Simulation summary

Within PBEsol, TiMo2RuN4 [P-3m1] is found to have a DOS within ~0.2 eV of EF of 0.633 states/eV per atom.
LaHgS2 [Pmma] was studied in r2SCAN+SOC, where its DOS within ~0.2 eV of EF equals 0.601 states/eV per atom.
Within LDA, HgGe2Sn2Te5 [Imm2] is found to have a DOS within ~0.2 eV of EF of 0.283 states/eV per atom.
TiWSe2Te2 [P3m1] was studied in rVV10, where its DOS within ~0.2 eV of EF equals 0.353 states/eV per atom.
Ta3RuVN5 [P3m1] was studied in HISS (remark: doubtful: this method may have relaxed the cell to another structure than the given one), where its DOS within ~0.2 eV of EF equals 0.325 states/eV per atom.
Within PBEsol+D3(BJ), AgLaZnIn2 [I-4m2] is found to have a DOS within ~0.2 eV of EF of 0.404 states/eV per atom.
Within PBEsol, SiRu2O6 [P-31m] is found to have a DOS within ~0.2 eV of EF of 0.718 states/eV per atom, a spin polarization near the Fermi level of 12.49 % and a maximum local spin moment of 0.250 μ_B.
Within HSE06, Si2CGe [P3m1] ((0001) in-plane biaxial strain of +0.8%) is found to have a DOS within ~0.2 eV of EF of 0.130 states/eV per atom.
Within HSE12s, dihafnium nitride (Hf2N) [R-3m] is found to have a DOS within ~0.2 eV of EF of 0.638 states/eV per atom and an average band velocity magnitude at EF of 4.311 10⁵ m/s.
SrMg2ZnGa [I4mm] was studied in SOGGA11, where its DOS within ~0.2 eV of EF equals 0.668 states/eV per atom.
CaCuSb [P63/mmc] (using the CaCuAs cell parameters) was studied in HSE06, where its DOS within ~0.2 eV of EF equals 0.145 states/eV per atom.
Within vdW-DF-cx, Zr2SnAsTe2 [P-4m2] is found to have a DOS within ~0.2 eV of EF of 0.377 states/eV per atom.